Computed values

When the orthorhombic In2Te2S(010) surface in #44 (top layer InTe, then S) is calculated with r²SCAN+rVV10, the computed gap at face is 1.46 eV.